Computed values

According to DFT (r2SCAN), Ni$_{2}$CoSe$_{4}$ (space group Imma) has a hyperbolic bandwidth of 0.00 eV and a mean imaginary dielectric constant ε₂ due to interband transitions at wavelengths of 800 to 2500 nm of 34.